CsTl2TaS4 [I-42m] was studied in HSE06 hybrid DFT, where its theoretical energy band gap equals 3.50 eV.
Within HSE06 hybrid DFT, Pd$_{2}$OCl$_{2}$ [I4$_{1}$/amd] is found to have a theoretical energy band gap of 2.49 eV.
Within an optimally tuned hybrid, magnesite (MgCO$_{3}$) [R-3c] is found to have a theoretical energy band gap of 9.33 eV.
CaPb$_{2}$F$_{6}$ [P-62m] was studied in HSE06 hybrid DFT, where its theoretical energy band gap equals 4.15 eV.
Sc3Si [Pm-3m] was studied in DFT (PBE), where its theoretical energy band gap equals 0.00 eV.
Within HSE06 hybrid DFT, RbNaGeF6 [F-43m] is found to have a theoretical energy band gap of 8.62 eV.
Mg$_{2}$AsI [R-3m] was studied in r2SCAN meta-GGA, where its theoretical energy band gap equals 1.13 eV.
Within r2SCAN+rVV10, Li$_{3}$MnPS [P4/nmm] is found to have a theoretical energy band gap of 1.00 eV.
Within HSE06 hybrid DFT, LiHS [P4$_{1}$22] is found to have a theoretical energy band gap of 4.60 eV.
(HClO)(BrClO) [P2$_{1}$] was studied in HSE06 hybrid DFT, where its theoretical energy band gap equals 3.07 eV.
Within HSE06 hybrid DFT, ThSn2Se4 [I-42d] is found to have a theoretical energy band gap of 1.44 eV.
PaAuZn [P6$_{3}$/mmc] was studied in r2SCAN meta-GGA, where its theoretical energy band gap equals 0.00 eV.
MnFeSn4 [P4/m] was studied in r2SCAN meta-GGA, where its theoretical energy band gap equals 0.00 eV.
SmBi3 [Im-3m] was studied in r2SCAN+rVV10 (remark: 4f levels left out), where its theoretical energy band gap equals 0.00 eV.
Within HSE06 hybrid DFT, Ag$_{3}$SI [Pmc2$_{1}$] is found to have a theoretical energy band gap of 1.07 eV. As measured, Ag3SI (β, Pm-3m) has an optical gap of 1.11 eV (298 K, annealed, photoacoustic spectroscopy).
Within DD-r2SCANH with spin-orbit coupling, ordered ZrBr$_{1.5}$Cl$_{0.5}$ [Pm] is found to have a theoretical energy band gap of 0.61 eV.
BeAl2S4 [I-42m] was studied in HSE06 hybrid DFT, where its theoretical energy band gap equals 3.97 eV.
Within HSE06 hybrid DFT, CsLu$_{6}$SbS$_{11}$ [Pm] is found to have a theoretical energy band gap of 2.15 eV.
Within HSE06 hybrid DFT, AgScSe$_{2}$ [Pnma] is found to have a theoretical energy band gap of 1.40 eV.
Ni$_{2}$CoTeO$_{6}$ [R3] was studied in r2SCAN meta-GGA, where its theoretical energy band gap equals 1.23 eV.
LaPdSb [P6$_{3}$/mmc] (nonmagnetic calculation) was studied in DFT (PBE), where its theoretical energy band gap equals 0.00 eV.
Ni$_{5}$V$_{2}$O$_{10}$ [C2/m] was studied in HSE06 hybrid DFT, where its theoretical energy band gap equals 1.86 eV.
Al$_{2}$VO$_{4}$ [Imma] was studied in HSE06 hybrid DFT, where its theoretical energy band gap equals 2.48 eV.
ZrTeSe [P3m1] was studied in r2SCAN+rVV10, where its theoretical energy band gap equals 0.00 eV.